DFT results

C3 Ge2 Si7 (Cm)
functional: PET-OMat-S (machine-learned potential)
volume per atom: 15.3 Å3/atom

Cd1 Cl6 Cs1 Sc1 (P312), neutral native cadmium interstitial (Cdᵢ), 27-atom cell, from the pure elements
functional: optB88-vdW
remark: doubtful: it includes the strain energy of another functional's geometry
energy of formation: 0.71 eV

Mo3 W4 (R3m)
functional: DFT (r2SCAN)
density of states N(E) averaged over approximately EF ± 0.4 eV: 0.495 states/eV per atom

Mo1 N3 Sr1 (P1)
functional: DFT-LDA
computed largest gap near EF: 0.646 eV
computed gap between the highest occupied and lowest unoccupied levels: 0.646 eV

As3 Sc10 Se3 (P31m), neutral vacancy on the scandium sublattice (V(Sc)) (15-fold site), 48-atom cell, from the pure elements
functional: hybrid DFT (HSE06)
remark: doubtful: it includes the strain energy of another functional's geometry
energy of formation: 1.65 eV

(100) Cr5 W4 surface (I4/mmm), 8.9 Å film
functional: DFT (PBEsol)
density of states N(E) averaged over approximately EF ± 0.2 eV: 0.976 states/eV per atom

(010) Cl3 Rb1 Sn1 surface (Amm2), 7.6 Å film
functional: DFT (PBEsol)
remark: doubtful: the cells may differ in a second way, such as a distortion that only some of them made, so their differences needn't come from the stated change
electron affinity (EA): 2.91 eV

Al1 Mg1 Ni1 Pt1 (F4̄3m)
functional: EAM (force field)
volume per atom: 16.2 Å3/atom

(112̄0) ordered Cd₀.₈Zn₀.₂S₀.₈Se₀.₂ surface (R3m), 6.1 Å film
functional: DFT (PBEsol)
VBM depth below vacuum: 5.83 eV

full-Heusler Co₂FeAl, germanium-on-cobalt substitution (Ge(Co)), 1 in 16
functional: hybrid DFT (HSE06)
density of states N(E) averaged over approximately EF ± 0.4 eV: 0.156 states/eV per atom
spin polarization around the Fermi energy: 43.64 %
total spin moment per cell: 45 Bohr magnetons
highest spin magnetic moment among all atomic sites: 3.268 Bohr magnetons

Ru4 Sc3 V1 (P4/mmm), magnesium-on-scandium substitution (Mg(Sc)) (14-fold site), 1 in 12
functional: mBEEF
remark: doubtful: it includes the strain energy of another functional's geometry
substitutional energy: 1.22 eV

Ni1 Sn3 (P6₃/m)
functional: optPBE-vdW
remark: doubtful: it includes the strain energy of another functional's geometry
formation energy per atom: -0.01 eV atom⁻¹

ordered Hf₀.₅Ti₀.₅In₀.₅Al₀.₅ (P4mm)
functional: r2SCAN+SOC
density of states N(E) averaged over approximately EF ± 0.4 eV: 0.698 states/eV per atom

MgScCu2 (P63/mmc), (10-10) surface, 11.4 Å film
functional: r2SCAN+rVV10
density of states N(E) averaged over approximately EF ± 0.2 eV: 0.677 states/eV per atom

(100) Cu1 Ni2 surface (C2/c), 9.5 Å film
functional: hybrid DFT (HSE06)
computed VBM–CBM gap: 0.00 eV

B-type Sc₂O₃, tin-on-scandium substitution (Sn(Sc)) (site 3 of 3), 1 in 12
functional: DFT (r2SCAN)
unit-cell edge length a: 13.28 Å
lattice constant b: 3.202 Å
c-axis length: 8.019 Å
average distance from the dopant site to its 6 nearest neighbors: 2.087 Å
relative change in volume per atom: 0.985 %

Cd2 Mn1 Nb1 O6 (C2)
functional: hybrid DFT (HSE06)
remark: not the ground state
Hill shear modulus: 75.43 GPa
VRH-averaged elastic modulus E: 194.7 GPa
highest spin magnetic moment among all atomic sites: 3.476 Bohr magnetons
Poisson's ratio (Voigt–Reuss–Hill average): 0.290
longitudinal sound velocity vl (polycrystalline): 6.185 km s⁻¹
isotropic aggregate VS: 3.361 km s⁻¹

Al1 Au3 Ga2, (001) slab, about 10 Å thick ({001} on the underlying tetragonal axes), with Pt for the outermost Au
functional: r2SCAN-L
density of states N(E) averaged over approximately EF ± 0.2 eV: 0.341 states/eV per atom

IrCu7 (Fm-3m), neutral Ir vacancy, 32-atom cell, Cu-rich
functional: DFT (r2SCAN)
energy of formation: 1.89 eV

Cu2 Zn3 (Fdd2), neutral vacancy on the zinc sublattice (V(Zn)) (site 1 of 2), 30-atom cell
functional: HISS
remark: doubtful
density of states N(E) averaged over approximately EF ± 0.4 eV: 0.158 states/eV per atom

Co1 O8 Sr4 Ti1 (Cmmm), arsenic-on-oxygen substitution (As(O)) (next to 1 Co), 1 in 16
functional: hybrid DFT (HSE06)
computed largest gap near EF: 1.875 eV
computed gap between the highest occupied and lowest unoccupied levels: 1.875 eV
total spin moment per cell: 5 Bohr magnetons
highest spin magnetic moment among all atomic sites: 3.036 Bohr magnetons

(001) Pt1 Rh1 surface (P4/nmm), 7.7 Å film
functional: DFT (PBEsol)
surface energy per unit area: 2.00 J/m²

V6MnIn (Pm-3), Cu substituting for Mn, 1 in 4
functional: HISS
density of states N(E) averaged over approximately EF ± 0.4 eV: 0.611 states/eV per atom

Pb4 S5 Sn1 (C2/m), arsenic-on-sulfur substitution (As(S)) (next to 5 Pb and 1 Sn), 1 in 15
functional: hybrid DFT (HSE06)
computed gap between the highest occupied and lowest unoccupied levels: 0.000 eV

Ni3 Si2 Zn1 (P6/mmm), aluminum-on-nickel substitution (Al(Ni)), 1 in 18
functional: SevenNet-0 (machine-learned potential)
substitutional energy: 0.33 eV

Hf1 Ir1 Rh1 Sc1 (F4̄3m), nickel-on-rhodium substitution (Ni(Rh)), 1 in 8
functional: DFT (r2SCAN)
unit-cell edge length a: 6.466 Å
average distance from the dopant site to its 8 nearest neighbors: 2.777 Å
relative change in volume per atom: -0.368 %

Ba1 In1 P1 (P4/nmm), neutral vacancy on the indium sublattice (V(In)), 24-atom cell, from the pure elements
functional: DFT (r2SCAN)
energy of formation: 1.70 eV

(100) Au1 Pd4 Sn1 surface (C2/m), 12.5 Å film
functional: hybrid DFT (HSE06)
density of states N(E) averaged over approximately EF ± 0.2 eV: 0.296 states/eV per atom

Ga3 Ni1 Rh2 (P4/mmm), neutral vacancy on the rhodium sublattice (V(Rh)), 24-atom cell, from the pure elements
functional: DFT (r2SCAN)
energy of formation: 1.31 eV

Au1 K5 O2 Te1 (P4/mmm)
functional: DFT (PBEsol)
formation energy per atom: -1.07 eV atom⁻¹

Cr1 Mo5 N8 W2 (P3m1)
functional: DFT (PBEsol)
stiffness matrix element C33: 813.5 GPa
stiffness matrix element C44: 226.4 GPa
Poisson's ratio (Voigt–Reuss–Hill average): 0.249

As2 Ba1 Cu1 Mg1 (I4̄m2)
functional: WC
computed VBM–CBM gap: 0.00 eV